DFT results

ωB97M-V//r2SCAN+rVV10 run on a-SiO₂ in the dried state (surface concentration of free OH: 1.4/nm²) with Si sites that are strained and exposed, reaction O-H* + SiHCl3 → O-SiHCl2* + HCl, cell footprint 1.45 nm² (remark: r2SCAN+rVV10 missed its lab check on barriers; a higher saddle may lie on the way; one patch of a glass that a learned potential made; the slab has a lower form) finished: ΔE‡ (from the adsorbed state) = 0.96 eV, transition-state energy relative to the separated reactants = 0.33 eV